When LaMnSbO6 (space group P312) is calculated with DFT-LDA (remark: doubtful), the hole eff. mass (directional harmonic avg.) is 3.713 m₀.
We ran SCAN+rVV10 on Ga3AlNP3 (space group Pmm2) and found that its hole eff. mass (directional harmonic avg.) is 0.275 m₀.
We ran GGA-PBEsol on TiRhAs (space group F-43m) and found that its hole eff. mass (directional harmonic avg.) is 0.587 m₀, its Hill-averaged shear modulus G_H is 59.83 GPa, its E_Hill is 160.9 GPa, its single-crystal elastic constant C11 is 228.7 GPa and its single-crystal elastic constant C12 is 144.8 GPa.
When MgCd2ZnSe4 (space group Amm2) is calculated with r²SCAN, the hole eff. mass (directional harmonic avg.) is 0.322 m₀.
When SrZrO2Te (space group P4mm) is calculated with r²SCAN (remark: doubtful), the hole eff. mass (directional harmonic avg.) is 0.801 m₀.
We ran r²SCAN on RbBaHgSb (space group F-43m) and found that its hole eff. mass (directional harmonic avg.) is 0.414 m₀.
We ran r²SCAN on CsLi2TaS4 (space group I-42m) and found that its hole eff. mass (directional harmonic avg.) is 1.316 m₀ and its frequency of the highest optical mode at Γ in the computed cell is 435.5 cm^-1.
We ran mTASK on Na2HOCl (space group P21/m) (remark: doubtful) and found that its hole eff. mass (directional harmonic avg.) is 3.429 m₀.